Simulation summary

Crystal & Space group & System & Theory & Remark & Result \\
\hline
Al$_{24}$Sc$_{7}$LaN$_{32}$ & Cmm2 & - & r2SCANh & - & mean atomic volume 11.5 Å³/atom \\
Sn$_{7}$CoBa$_{24}$O$_{40}$ & I-4 & - & HSE06 & - & calculated band gap 2.20 eV \\
L21 AlFeCo$_{2}$ & - & (111) surface plane & RPBE & - & surface energy σ 2.45 J/m2 \\
Ga$_{6}$Sr$_{5}$O$_{14}$ & Cmc2$_{1}$ & - & HSE06 & - & calculated band gap 4.73 eV \\
In31RhTe16S32 & P1 & - & HSE06 & - & calculated band gap 1.38 eV \\
rhombohedral AlBiO$_{3}$ & - & - & r2SCAN+rVV10 & - & bulk modulus B$_{0}$ 144 GPa \\
BaTb2O4 & Pnma & - & r2SCAN & 4f moments left out & net magnetic moment μ 0.00 μB per atom \\
Ga$_{2}$Si$_{3}$O$_{9}$ & P6$_{3}$/mcm & - & r2SCAN, of the electrons alone, at long wavelengths & - & Δn 0.029; real part of the refractive index 1.795 \\